## Si5C3 in P-43m, (001) plane strained biaxially by +1.5%
non-SCC DFTB (tight binding) results
softest optical mode frequency at q = 0 (negative if unstable): 225.4 cm^-1

## ordered AlP0.5Sb0.5 in P4/mmm
WC results
E_f: 0.0 eV per atom

## In2AlN3 in P3m1
PBE results
computed band-gap energy: 0.2 eV

## Chevrel phase Mo6CaS8, under uniaxial strain of +1.6% in the [0001] direction, other dimensions fixed
GFN1-xTB (tight binding) results
computed band-gap energy: 0.0 eV
observed: unstrained Mo6CaS8 (Chevrel phase, R-3): band gap = 0 eV (a metal, no gap)